Within HSE06+D3(BJ), C5H5ClIAs (P2_1/m) (at 1 GPa) (remark: doubtful) is found to have an electron effective mass of 1.49 mₑ.